At the PET-MAD-S 1.6 (machine-learned potential) level, SnAg3F7 in No. 160 shows a volume of 14 Å³/atom. At the r2SCAN+D3(BJ) level, CuTePSe in R3m (on the lattice of CuTeAsSe) shows a computed smallest direct gap of 0.223 eV. At the r2SCAN+rVV10 level, PoSe2 in No. 166 shows an elastic constant C13 of 14.64 GPa, an elastic constant C33 of 30.85 GPa, an elastic constant C44 of 9.93 GPa and a Poisson's ratio (Hill average) of 0.266. According to OFR2, SnSe3 in P4/nmm has a computed band gap of 0.0 eV. At the DFT (r2SCAN) level, IrCo3Fe2Ti6 in No. 107 (remark: doubtful) shows a magnetic moment of 0.3 μB/atom. According to AM05, Ni4PtMn in No. 65 has a density of states within about 0.2 eV of the Fermi level of 1.132 states/eV per atom, a spin polarisation near the Fermi level of -45.59 % and a largest spin moment on one atom of 3.337 μB. According to MACE-MPA-0 (machine-learned potential), Ag6TiY2 in No. 191 has a lowest optical phonon at the zone centre (negative if imaginary) of 50.99 cm⁻¹. At the PET-OMat-S (machine-learned potential) level, CoMoNbTi in No. 44 shows a shear modulus (Hill average) of 55.07 GPa, a Young's modulus (Hill average) of 149.2 GPa, a Poisson's ratio (Hill average) of 0.355, a longitudinal speed of sound in a polycrystal of 5.527 km/s, a transverse speed of sound in a polycrystal of 2.621 km/s and an elastic Debye temperature of 353.6 K. At the DFT (r2SCAN) level, ZrPt6Cu in P4/mmm (at 4 GPa) shows a change in volume of -1.583 %. According to DFT (r2SCAN), Sn3Ge2Si7 in No. 8 (+1.2% axial strain in the [001] direction) has a lattice constant a of 13.41 Å, a lattice constant b of 4.032 Å, a lattice constant c of 11.70 Å, a density of 4.053 g/cm³, a mean distance to the nearest neighbour of 2.435 Å and a shortest distance from Sn to its first shell of neighbours of 2.544 Å. At the DFT (PBEsol) level, Al4In2CdLa in No. 123 (+1.5% axial strain in the [110] direction) shows a volume of 23 Å³/atom. According to DFT (PBEsol), Sc4AgGa2In in R-3m (at 16 GPa) has a computed band gap of 0.0 eV. At the PET-OMat-S (machine-learned potential) level, Ag2CdSnSTe3 in P1 shows an energy relative to the Cm order with 67% unlike pairs of -3.237 meV/atom. According to DFT (LDA), BiTe in P63/mmc has a mean Fermi velocity of 4.865 10⁵ m/s. At the EAM (force field) level, Co4WTa5 in No. 123 shows a lowest optical phonon at the zone centre (negative if imaginary) of 49.29 cm⁻¹. At the DFT (r2SCAN) level, TiPbGeO5 in No. 15 (under 16 GPa) shows a computed smallest direct gap of 1.922 eV.